Task: estimate the r2SCAN result for tetragonal Fe5Ni (space group P4/mmm) (remark: not the ground state).
Answer: V/N 11.7 A^3/atom